Ba2LaRuO6 [R-3], substitutional rubidium on the barium site, substitution level 1/6 by r2SCAN+D3(BJ) (remark: not the ground state) -> substitution energy 3.93 eV
GeSi3C3Sn [P3m1] by GFN1-xTB (tight binding) -> electronic density of states near the Fermi level (within about 0.4 eV) 0.119 states/eV per atom
Zr2TiGeO8 (010) [Imm2], 9.9 Å thin film by DFT (PBEsol) -> E_surf 0.82 J m-2
calcium tungsten oxide [I4_1/amd], substitutional niobium on the tungsten site, substitution level 1/6 by DFT (PBEsol) -> net spin magnetic moment per cell 1 Bohr magnetons, maximum local spin moment 0.186 Bohr magnetons
InGa2V3C3Ge3, two-dimensional crystal by MS2 (remark: doubtful: it includes the strain energy of another functional's geometry) -> enthalpy of mixing from the two-dimensional end members InVCGe and GaVCGe of the same structure type -9.780 meV per atom
Li2Ba2ZrS5 [C2/m], Ni substituting for Li, 1 in 6 by HSE06 hybrid DFT -> computed largest gap near EF 1.247 eV, computed E_LUMO − E_HOMO 1.247 eV, net spin magnetic moment per cell 1 Bohr magnetons, maximum local spin moment 0.956 Bohr magnetons
calcium metagermanate (11-20) [R-3], 10.3 Å thin film by DFT-LDA (remark: doubtful: it includes the strain energy of another functional's geometry) -> E_surf 1.15 J m-2
LaAuGe [P-6m2], substitutional arsenic on the germanium site, substitution level 1/12 by r2SCAN+SOC -> electronic density of states near the Fermi level (within about 0.4 eV) 0.523 states/eV per atom
TiRuIr2O8 [Imm2] by DFT (PBEsol) -> E_f -1.46 eV atom⁻¹
aluminium sulfide [Cm] by HSE06 hybrid DFT -> computed band gap Eg 3.08 eV [expt.: Al2S3 (wurtzite): band gap = 4.1 eV (298 K)]
InAlGaSe3 [Cm] by rev-vdW-DF2 -> volume 26.6 Å³/atom
Sc3P2Bi [P6_3/mmc] by HISS -> electronic density of states near the Fermi level (within about 0.4 eV) 0.243 states/eV per atom
TiMn2Co6As6 [R-3] by SevenNet-l3i5 (machine-learned potential) -> bulk modulus 79 GPa
SrRuSi3 [I4mm] by DFT (PBEsol) -> computed band gap Eg 0.00 eV
Mg2InN (11-20) [R-3m], 9.6 Å thin film by DFT (PBEsol) -> work function φ 3.82 eV
CGeSi3 [Imm2] by r2SCAN meta-GGA -> E_f 0.16 eV atom⁻¹
Hf5Pt3 [I4/mcm] by r2SCAN+SOC -> electronic density of states near the Fermi level (within about 0.4 eV) 0.932 states/eV per atom
Y3InS [Cmcm], substitutional selenium on the sulfur site, substitution level 1/6 by DFT (PBEsol) -> electronic density of states near the Fermi level (within about 0.4 eV) 0.751 states/eV per atom
Hf3NbC4 [Cmmm], neutral vacancy on the carbon sublattice (next to 5 Hf and 1 Nb), supercell size: 32 atoms, reference: pure elements by r2SCAN+SOC (remark: doubtful: it includes the strain energy of another functional's geometry) -> formation energy 1.51 eV
Mo5RuAgAl [Pmm2], neutral oxygen interstitial defect, 32-atom host supercell by DFT (PBEsol) -> electronic density of states near the Fermi level (within about 0.4 eV) 0.578 states/eV per atom
Pt3Cu4 [R3] by MACE-MPA-0 (machine-learned potential) -> second-order elastic constant C44 42.62 GPa, polycrystalline Poisson's ratio ν (Hill average) 0.363, longitudinal wave velocity of the polycrystalline aggregate 4.076 km s⁻¹, transverse sound velocity vt of the polycrystalline aggregate 1.888 km s⁻¹, elastic Debye temperature θD 264.4 K
Pt6Ni5Zn (001) [Immm], 17.2 Å thin film by PET-OMat-S (machine-learned potential) -> E_surf 2.08 J m-2
TaFe (110) [Pm-3m], 10.7 Å thin film by PET-OMat-S (machine-learned potential) -> E_surf 2.24 J m-2
FrAsH [C2/m] by OFR2 -> computed band gap Eg 0.49 eV